First-principles data

compound & symmetry & functional & density [g/cm³] & cohesive energy [eV/atom] & states at Fermi level [per eV per atom] \\
\hline
Fe2NiIrPt & Cm & DFT-r2SCAN & 14.12 & 5.48 & 0.613 \\